[SevenNet-0 (machine-learned potential)] CsPbBr3 (R-3c): relative energy E_rel (reference: Pnma structure) = 8.45 meV per atom
[DFT (PBEsol)] CaTiF6 (R-3m): average volume per atom = 12.0 Å³/atom
[r2SCAN+D3(BJ)] C5H14ClN3 (P2_1/c, monoclinic), pressure: 4 GPa: calculated E_gap = 4.77 eV
[r2SCAN+rVV10] In4Pd2GaAl (P-6m2, hexagonal) (remark: doubtful: it includes the strain energy of another functional's geometry): ΔEf = -0.22 eV atom⁻¹
[r2SCAN meta-GGA] HfSnO4 (P4/nmm, tetragonal): ΔEf = -2.72 eV atom⁻¹
[r2SCAN meta-GGA] cubic LaCuO3: D(E) averaged from about 0.2 eV below to about 0.2 eV above EF = 0.219 states/eV per atom
[DFT (PBEsol)] Pt3Cu4 (R3m, rhombohedral), (0001) plane strained biaxially by -2%: average volume per atom = 12.9 Å³/atom
[r2SCAN meta-GGA] Pb3Sn3S2Se4 (P-3m1): bulk modulus = 54 GPa